Computed values

Task: estimate the r2SCAN+rVV10 result for Hg7Cd16IrSe16S8 (space group P1).
Answer: magnetic moment 0.00 μB per atom

Q: What does r²SCAN give for FeRhSb4 (space group P-1)?
A: The magnetic moment is 0.00 μB per atom.

Task: estimate the HSE06 result for Ca₇ZnSn₁₆O₄₀ (space group Fmm2).
Answer: magnetic moment 0.00 μB per atom

Task: estimate the r²SCAN result for Ba₂MgAsP (space group Cmc2₁).
Answer: magnetic moment 0.00 μB per atom

Q: What does r2SCAN+rVV10 give for MgZn₄Te₅ (space group P3m1)?
A: The magnetic moment is 0.00 μB per atom.

Q: What does HSE06 give for hcp Hf?
A: The magnetic moment is 0.00 μB per atom.

Q: What does r²SCAN give for MoMn₂B₄ (space group Immm)?
A: The magnetic moment is 0.61 μB per atom.

Q: What does r²SCAN give for LuMg4Al3Cr4S16 (space group P2/m)?
A: The magnetic moment is 0.00 μB per atom.

Q: What does r2SCAN+U give for perovskite YbCrO₃?
A: The magnetic moment is 0.00 μB per atom.

Q: What does r²SCAN give for BaGaN (space group C2/m)?
A: The magnetic moment is 0.00 μB per atom.

Q: What does r²SCAN give for NaSrFe₄As₄ (space group Cmmm)?
A: The magnetic moment is 0.00 μB per atom.

Q: What does r2SCAN+U give for Mn₁₃Al₄Sb₂Si₂O₂₈ (space group C2/m) (remark: the magnetic order is undecided)?
A: The magnetic moment is 0.10 μB per atom.